Simulation summary

Al2ScInN4 (space group P4mm) | PET-OMAD-S (machine-learned potential) (remark: without LO-TO splitting) | highest-frequency Γ mode without LO–TO splitting 762 cm-1